DFT results

formula, system, theory, VBM depth below vacuum [eV]
LiNbO3-type MgO3Sn, "(11-20) slab, 10.5 Å thick film", HSE, 7.8